Calculated properties

At the r2SCAN molecular dynamics level, the recoil ejection of TiO from the surface of initially clean TiN(100) surface with O added to a coverage of 8.4 × 10¹⁴ cm⁻² (one trajectory at a recoil energy of 16.47 eV, collective outward-normal kick to TiO including bridging ligands, 1 Ti-N, 3 Ti-O and 1 O-Ti surface bonds, Ti 0.25 Å below the highest atom, 0.71 nm² cell, 0 K) shows a kinetic energy of the TiO along the normal (at 79.26 fs) of 2.12 eV, a kinetic energy of the TiO along the normal (at 100.94 fs) of 1.48 eV and a kinetic energy of the TiO along the normal (at 126.43 fs) of 1.08 eV.